First-principles data

formula, case, functional, remark, rigid-band electron optical mass along [100] of the dopant-free host at the same carrier concentration [mₑ], "b-axis optical mass m*_opt (undoped host, rigid bands, same electron concentration) [mₑ]", optical effective mass perpendicular to the ab plane of the undoped host in the rigid-band approximation at the same electron concentration [mₑ]
monoclinic β-Ga2O3 (C2/m) with 4.17% of the Ga atoms replaced by Sn (1.6×10²¹ cm⁻³), "neutral dopants periodically arranged on Cs sites with 6-fold oxygen coordination, undoped lattice constants from r2SCAN, SOC omitted", r2SCAN, the same calculation in HSE06 missed its lab check, 0.501, 0.479, 0.475
β-Ga2O3 (C2/m) with Zr on 1.67% of the Ga sites (6.3×10²⁰ cm⁻³), "periodic array of neutral dopants, site beside 6 O, at the undoped r2SCAN lattice, no spin-orbit coupling", r2SCAN, the same calculation in HSE06 missed its lab check, 0.398, 0.391, 0.382
C2/m β-Ga2O3 with 2.5% Si substitution on the Ga sublattice (9.5×10²⁰ dopants/cm³), "ordered neutral dopants, site CN = 4 (O neighbors), undoped-host lattice (r2SCAN), w/o SOC", TASK on r²SCAN geometries, the same calculation in HSE06 missed its lab check, 0.456, 0.433, 0.427
β-Ga2O3 (C2/m) with Zr on 4.17% of the Ga sites (1.6×10²¹ cm⁻³), "periodic array of neutral dopants, site beside 6 O, at the undoped r2SCAN lattice, site symmetry m, no spin-orbit coupling", TASK on r²SCAN geometries, the same calculation in HSE06 missed its lab check, 0.517, 0.482, 0.480